DFT results

1. a-(SnO2)0.568(In2O3)0.167(HfO2)0.198(Ga2O3)0.068: r²SCAN+rVV10 (remark: a learned potential made the glass) electronic dielectric constant εel 4.24, ε(0) 16.2